DFT results

Q: What does PBEsol give for Pd on Nb's site at the 1/2⟨111⟩ edge dislocation in Nb [Im-3m] (Burgers vector 1/2⟨111⟩, line along ⟨112⟩, glide plane (110), one defect per 8.0 Å of line)?
A: The shortest bond length of Pd at the dislocation core is 2.57 Å, the Löwdin atomic charge of Pd at the dislocation core is 0.33 e, the core-centre distance of the minimum-energy site is 0.8 Å and the Voronoi excess volume of its most favourable core site before segregation is -3.1 %.

Q: What does r²SCAN give for interstitial Pd at the 90° Shockley partial in Si [Fd-3m] (Burgers vector 1/6⟨112⟩, line along ⟨110⟩, glide plane (111), core structure: glide set, with the single-period reconstruction, one defect per 15.4 Å of line)?
A: The d_NN(Pd), bulk, q = 0 is 2.46 Å, the q_Löwdin(Pd), bulk, defect charge 0 is 0.43 e and the V_rel in bulk (charge state 0) is 7.8 Å^3.

Q: What does r²SCAN give for an excess Pd atom in non-crystalline Si₃N₄ (net charge +1, mean of per-cell minimum-energy sites) (remark: this method missed its lab check; a learned potential made the glass; the guest binds to a flaw of the glass in some cells)?
A: The separation of the palladium atom from its closest neighbor is 2.09 Å.